First-principles data

* germanium-I, Fe(i), at the measured lattice, charge +1, spin 3/2, about C3v symmetry, nucleus: Ge with 4 Ge at 2.44 to 2.45 Å, 4.73 Å from the atom with the most spin, mean of 3 alike: HSE06 (remark: the isotropic part lacks core polarization) smallest-magnitude principal value of the ⁷³Ge hyperfine tensor -1.08 MHz, intermediate-magnitude principal value of the ⁷³Ge hyperfine tensor -1.10 MHz, principal component of A(⁷³Ge) with the largest absolute value -1.35 MHz
* interstitial Ga solute atom in hydrogenated amorphous silicon carbonitride SiCN:H (21% H), charge 0, mean over cells' lowest sites: PBEsol on r2SCAN geometries (remark: not checked against measurements; the glass is a bond-switching model; the guest binds to a flaw of the glass in some cells; the glass settled further in some cells) E_sol (ref. bulk Ga) 1.17 eV, solution energy relative to a free gallium atom -1.89 eV
* transition state of the gas-phase ligand exchange Co(EtCp)2 + AlH3 → CoH(EtCp) + AlH2(EtCp), quartet path, step 1 of 2: ωB97X-D3(BJ) Al–C distance (bond formed in the reaction) 2.37 Å, MBO(Al–C) for the bond formed during the reaction 0.37
* loss of one Cl atom from adsorbed IrCl(CO)3 to the Ir(111) surface, leaving Ir(CO)3* and Cl*, at an oxygen precoverage of 7.8 atoms per nm², 1.03 nm² cell: harmonic transition-state theory on r2SCAN+rVV10//rev-vdW-DF2 (remark: the same calculation in rev-vdW-DF2 missed its lab check on clean surfaces' barriers; may be too fast, as any rise to the separated fragments isn't counted) log10 kf(200 °C) in s⁻¹ 3.8, log10 kf(300 °C) in s⁻¹ 5.3, log10 kf(400 °C) in s⁻¹ 6.4, log10 of the reactive sticking coefficient at 300 °C, neglecting site blocking by the layer 0.0
* zinc-blende indium monophosphide [F-43m, No. 216], (N(P) + H(i)) complex, charge +1, C3v symmetry, local vibrational mode: the 2nd highest of 4, a bend or wag of H across its bond to N, 2-fold degenerate: r²SCAN H→D isotope shift of the defect's harmonic vibrational frequency -203.8 cm-1, ν(H)/ν(D) (harmonic, H → D at the defect) 1.340, Δω_harm (¹⁴N → ¹⁵N at the defect N) -2.1 cm-1
* zinc-blende GaAs [F-43m], interstitial Fe, charge +2, spin 2, about C3v symmetry, nucleus: As with 1 Fe at 2.48 Å and 4 Ga at 2.51 to 2.55 Å, 2.48 Å from the atom with the most spin, mean of 3 alike: HSE06 (remark: the isotropic part lacks core polarization; in a test radical the isotropic part was over 25% off the all-electron value) ⁷⁵As isotropic hfcc 8.83 MHz, b(⁷⁵As) (anisotropic hf term, A∥ = a + 2b) 4.62 MHz
* amorphous In-Ga-Zn oxide (In:Ga:Zn = 1:3:6), O atom (bonded to 1 In, 2 Ga and 1 Zn; 3.91 Å from the defect) at interstitial H (charge -1; as H on metal; nearest metals Zn at 1.6 Å, Zn at 1.8 Å, Ga at 2.5 Å, Zn at 3.1 Å and Zn at 3.3 Å): HSE06 on r2SCAN geometries (remark: such values missed their lab check; a learned potential made the glass; usually not the lowest form at this charge) ¹⁷O quadrupolar coupling constant C_Q 3.40 MHz
* InSb (F-43m) with As replacing 3.12% of the Sb atoms (4.5×10²⁰ cm⁻³), periodic array of neutral dopants, at the undoped r2SCAN+rVV10 lattice, no spin-orbit coupling: HSE06 on r2SCAN geometries (remark: not checked against measurements) energy shift of the top of the valence band on doping, with the cores of the host atoms lined up -0.016 eV, band-unfolding weight of the VBM state 99 %, As contribution to the valence band maximum 1.2 %, energy shift of the bottom of the conduction band on doping, with the cores of the host atoms lined up -0.085 eV, conduction-band-edge spectral weight after doping 97 %, As contribution to the conduction band minimum 1.9 %
* Si0.5Ge0.5 (100) (2×1) dimer-reconstructed surface, one H per dimer atom, with 13.1 extra O/nm², recoil ejection of Si(OH)2 from the surface, kick along the outward normal to the group Si(OH)2 as a whole, which has 2 Si-O bonds to the surface and whose Si lies 1.80 Å below the highest atom, 1.22 nm² cell at 0 K, one trajectory after a recoil of 12.34 eV, the departing fragment being the kicked atoms with any ligands that hung on them, less any that have broken away: r2SCAN molecular dynamics normal-component kinetic energy of the leaving fragment at 8.46 fs 10.08 eV, normal-component kinetic energy of the leaving fragment at 19.42 fs 5.52 eV, normal-component kinetic energy of the leaving fragment at 34.04 fs 2.23 eV, normal-component kinetic energy of the leaving fragment at 57.27 fs 0.63 eV, normal-component kinetic energy of the leaving fragment at 102.44 fs 0.30 eV
* NbC [Fm-3m], N trapped at a vacancy of Nb, N next to 5 Nb, host C displaced off the lattice sites: r²SCAN (remark: rough, from a coarse k-mesh) V_rel -3.6 Å³
* adsorbed atomic H on Al/Co-terminated, (110)-oriented CoAl predosed with O to a coverage of 14.3 × 10¹⁴ atoms/cm², 0.91 nm² cell: rev-vdW-DF2 (remark: the surface itself rearranges; the program warned about an electronic state; the layer rearranges into a lower form than its reference; the layer has a lower arrangement that the search missed; may include a further rebuilding of the surface; the layer is metastable) shortest H–Co bond length between adsorbate and surface 1.60 Å, shortest H–Al bond length between adsorbate and surface 2.02 Å
* amorphous In-Zn oxide (In:Zn = 1:1), In atom (with a share of the trapped electrons; neighbours O at 2.13, 2.18, 2.22, 2.25 and 2.62 Å; nearest metal Zn at 2.74 Å; 1.96 Å from the defect) at an O vacancy (charge 0; the missing O was bonded to 3 In and 1 Zn; nearest metals Zn at 1.6 Å, In at 2.0 Å, In at 2.0 Å, In at 2.9 Å and In at 3.1 Å): r²SCAN (remark: such values missed their lab check, which had only other elements; a learned potential made the glass) C_Q(¹¹⁵In) 246 MHz, asymmetry parameter of the nuclear quadrupole interaction 0.69
* a-InZnO (In:Zn = 2:1), O atom (bonded to 4 In; 3.67 Å from the defect) at an O vacancy (charge 0; the missing O was bonded to 1 In and 2 Zn; nearest metals Zn at 1.7 Å, In at 1.8 Å, Zn at 2.4 Å, In at 3.5 Å and In at 3.5 Å): r²SCAN (remark: not checked against measurements; a learned potential made the glass; includes a lasting rearrangement of the glass; with the core hole its sign may differ) initial-state O 1s core-level binding energy shift relative to the O average in the defect-free film 0.24 eV, O 1s binding energy shift without final-state effects, relative to the same atom in the absence of the defect 0.01 eV
* hydroxylated α-cristobalite SiO2(101) (single silanols, 4.9 OH/nm²), band of the symmetric Si-Cl stretch of Cl bonded to Si (one mode per cell) at the reacting site after the step O-SiMe3* + Si2Cl6 → O-Si(SiCl3)Cl2* + SiMe3Cl (earlier: SiMe3(NMe2) binds at O-H and loses NMe2 as HNMe2; SiCl3 = trichlorosilyl), 1.6 nm² cell: PBEsol (remark: not checked against measurements; the product may have lower forms; less sure, as it couples to atoms that were held) IIR per cell (E ⊥ surface) 0.4 km/mol
* (CH3)2NNH2 on NH/Ru(0001) at a precoverage of 9.8 NH/nm², 1.02 nm² cell: RPBE//rev-vdW-DF2 (remark: the same calculation in rev-vdW-DF2 missed its lab check on clean surfaces; it binds differently on the clean surface) E_ads − E_ads(clean surface), positive if weaker 0.51 eV
* Pca2₁ Hf0.5Zr0.5O2 with 6.25% Lu on cation sites, compensated by vacancies on 1.56% of O sites, clamped to the polar phase's (111) plane at +2% biaxial strain, in its own lowest orientation, one quasi-random Hf15Zr15Lu2O63 cell: PBEsol (remark: not checked against measurements) smallest pseudocubic lattice constant 5.086 Å, intermediate pseudocubic lattice constant 5.114 Å, longest cell edge in the pseudocubic setting 5.288 Å